Simulation summary

Formula & Symmetry & Case & Functional & Remark & Density of states N(E) averaged over approximately E$_F$ ± 0.2 eV [states/eV per atom] \\
\hline
Hf1 Mo4 Ta5 & P4/mmm, no. 123 & - & r2SCAN+SOC & - & 0.874 \\
H5 Ni1 Sr2 & I4mm, no. 107 & - & SOGGA & - & 0.243 \\
Pd5 Se2 (001) & C2/c, no. 15 & 13.6 Å film & hybrid DFT (HSE06) & - & 0.385 \\
Ga-III & I4/mmm & (100) surface, 11.2 Å film & PBEsol+D3 & doubtful & 0.452 \\
Hf3Fe2Cu & P4/mmm & (110) surface, 8.7 Å film & r2SCAN+rVV10 & - & 0.728 \\
Ge1 Si1 Sn2 & P$\bar{3}$m1, no. 164 & - & DFT (LDA) & - & 0.231 \\
Hf5 Zn1 (110) & P4/mmm, no. 123 & 4.4 Å film & HSE03 & - & 1.144 \\
NbRhNi2 & Pmmn & - & DFT-PBEsol & - & 0.474 \\